Task: estimate the HSE06 result for DB_N (back bonds to two Ga and one Al) near the interface of Al₂O₃ with (0001)-oriented Al₀.₂₅Ga₀.₇₅N (1.1 Å into the Al0.25Ga0.75N from interface 2, the N face, (000-1), of Al0.25Ga0.75N against Al2O3, total charge 0, reaction: N• + H2 → N-H + H) (remark: one path at one site in one model; the start was held apart, and is no minimum; not checked against measurements).
Answer: reaction energy ΔEr (EFS − EIS) -0.61 eV